Calculated properties

Compound; Symmetry; Case; Method; Remark; Result
cubic perovskite potassium tantalate; -; -2% (110) biaxial strain; DFT (r2SCAN); -; "strain energy Es 14.64 meV per atom; average in-plane stress (tensile positive) -9.202 GPa"
full-Heusler Co₂MnSi; -; +1.2% (001) biaxial strain; PET-OMat-S (machine-learned potential); -; "strain energy Es 2.377 meV per atom; average in-plane stress (tensile positive) 2.944 GPa"
trigonal Ga₈TeSe₄S₃; P3m1; -0.8% (0001) biaxial strain; r2SCAN+D3(BJ); -; "strain energy Es 1.386 meV per atom; average in-plane stress (tensile positive) -1.049 GPa"
AlIn3Br12; C2; +2.4% biaxial strain in the (100) plane; r2SCAN+D3(BJ); -; "strain energy Es 5.613 meV per atom; average in-plane stress (tensile positive) 1.248 GPa"
ZrSe₃ (zirconium triselenide); -; sheet, biaxial strain ε∥ = +2.4%; DFT (PBEsol); -; "strain energy Es 9.716 meV per atom; mean in-plane stress (σxx + σyy)/2 (negative in compression) 2.521 N/m"
tetragonal ordered Hg₀.₆Zn₀.₄S; I4̄m2; +1% strain along the [001] axis, no transverse cell relaxation; Stillinger-Weber (force field); -; "strain energy Es 0.677 meV per atom; applied uniaxial stress (σ > 0 for tension) 0.936 GPa"
Pb5SSe4; C2/m; -1% biaxial strain in the (001) plane; DFT (r2SCAN); -; "strain energy Es 1.915 meV per atom; average in-plane stress (tensile positive) -1.042 GPa"
monoclinic Al₄CdAs₂P₂S; Pm; +0.75% (001) biaxial strain; DFT (r2SCAN); -; "strain energy Es 1.224 meV per atom; average in-plane stress (tensile positive) 1.223 GPa"
NiAl3; Pmmm; +1.6% biaxial strain in the (001) plane; PET-OMAD-S (machine-learned potential); -; "strain energy Es 3.668 meV per atom; average in-plane stress (tensile positive) 2.624 GPa"
orthorhombic Cu₃Ni₂; Immm; +2% (100) biaxial strain; hybrid DFT (HSE06); doubtful; "strain energy Es 5.987 meV per atom; average in-plane stress (tensile positive) 3.993 GPa"
trigonal Mo₂W₂S₅Te₃; P3m1; uniaxially strained by -1.6% along [112̄0]; rev-vdW-DF2; -; "strain energy Es 3.210 meV per atom; applied uniaxial stress (σ > 0 for tension) -3.115 GPa"
tetragonal ordered Cd₀.₅Zn₀.₅S; P4̄m2; -0.8% (110) biaxial strain; DFT (PBEsol); -; "strain energy Es 0.714 meV per atom; average in-plane stress (tensile positive) -0.561 GPa"
orthorhombic CoFeCr₆B₄; Amm2; -1.6% (001) biaxial strain; PET-OMat-S (machine-learned potential); -; "strain energy Es 7.315 meV per atom; average in-plane stress (tensile positive) -8.296 GPa"
AgAlO2; Pna21; +1.5% uniaxial strain along [010]; PET-MAD-S 1.6+D3(BJ) (machine-learned potential); -; "strain energy Es 0.906 meV per atom; applied uniaxial stress (σ > 0 for tension) 1.493 GPa"
triclinic Zr₂HfS₅Te; P1; +2% biaxial (001) strain at constant perpendicular cell length; CHGNet 0.3.0+D3(BJ) (machine-learned potential); -; "strain energy Es 4.517 meV per atom; average in-plane stress (tensile positive) 1.435 GPa"
rhombohedral Ga₂Cd₂O₅; R3m; strained +5.4% in shear between [0001] and [112̄0]; BEEF-vdW; -; "strain energy Es 2.640 meV per atom; shearing stress (τ) 1.174 GPa"
sigma-Ta2Al; P42/mnm; -2.4% biaxial strain in the (001) plane; SevenNet-0 (machine-learned potential); -; "strain energy Es 15.65 meV per atom; average in-plane stress (tensile positive) -6.318 GPa"
orthorhombic Cu₃Sr₂O₅; Immm; -1.5% (001) biaxial strain; DFT (r2SCAN); doubtful; strain energy Es 4.319 meV per atom
hexagonal AlMo₂N; P6₃/mmc; +2% biaxial (112̄0) strain at constant perpendicular cell length; PET-OMat-S (machine-learned potential); -; "strain energy Es 15.07 meV per atom; average in-plane stress (tensile positive) 8.980 GPa"
fluorite-type PtSn2; Fm-3m; -1.5% biaxial strain in the (111) plane; PET-OMat-S (machine-learned potential); -; "strain energy Es 0.921 meV per atom; average in-plane stress (tensile positive) -0.521 GPa"
tetragonal ordered LaP₀.₂Sb₀.₈; I4/mmm; +3.6% biaxial (001) strain at constant perpendicular cell length; PET-OMat-S (machine-learned potential); -; "strain energy Es 33.94 meV per atom; average in-plane stress (tensile positive) 4.061 GPa"
hexagonal BaAl₂O₄ (barium aluminate); P6₃22; uniaxially strained by +2.4% along [0001]; DFT (r2SCAN); -; "strain energy Es 4.945 meV per atom; applied uniaxial stress (σ > 0 for tension) 4.732 GPa"
monoclinic BaCF; C2/m; strained +3% in shear between [100] and [010]; DFT (r2SCAN); -; "strain energy Es 1.303 meV per atom; shearing stress (τ) 0.636 GPa"
Bi2GeO5; Cmc21; -1.5% biaxial strain in the (001) plane; DFT (r2SCAN); -; "strain energy Es 4.506 meV per atom; average in-plane stress (tensile positive) -2.996 GPa"
tetragonal Al₄Pd₅Y; P4/mmm; uniaxially strained by -0.75% along [100]; HISS; doubtful: differences from other cells or methods may come from unequal k-meshes, smearings or other settings; "strain energy Es 0.154 meV per atom; applied uniaxial stress (σ > 0 for tension) -0.453 GPa"
rhombohedral IrY₆O₁₂; R3̄; uniaxially strained by +4.5% along [0001]; MACE-MPA-0 (machine-learned potential); -; "strain energy Es 13.84 meV per atom; applied uniaxial stress (σ > 0 for tension) 6.589 GPa"
MgY2; I4/mmm; +2.25% biaxial strain in the (100) plane, other dimensions held; MEAM (force field); -; "strain energy Es 8.212 meV per atom; average in-plane stress (tensile positive) 1.927 GPa"
tetragonal tungsten trioxide; P4/ncc; uniaxially strained by +0.75% along [001]; PET-OMAD-S (machine-learned potential); -; "strain energy Es 0.391 meV per atom; applied uniaxial stress (σ > 0 for tension) 1.191 GPa"
Mg2Ga2S5; P-3m1; +2% biaxial strain in the (0001) plane, other dimensions held; PET-OMat-S+D3(BJ) (machine-learned potential); -; "strain energy Es 7.223 meV per atom; average in-plane stress (tensile positive) 2.801 GPa"
Cu3Au-type Cu₃Pd; -; uniaxially strained by -2% along [111]; MEAM (force field); -; "strain energy Es 3.123 meV per atom; applied uniaxial stress (σ > 0 for tension) -4.113 GPa"
rhombohedral Al₄CuCoTi₂; R3̄m; +0.5% (112̄0) biaxial strain; SevenNet-l3i5 (machine-learned potential); -; "strain energy Es 0.311 meV per atom; average in-plane stress (tensile positive) 0.717 GPa"
tetragonal MoSrS₄; I4₁/amd; +4.5% biaxial (001) strain at constant perpendicular cell length; PET-OMat-S+D3(BJ) (machine-learned potential); -; "strain energy Es 19.87 meV per atom; average in-plane stress (tensile positive) 2.119 GPa"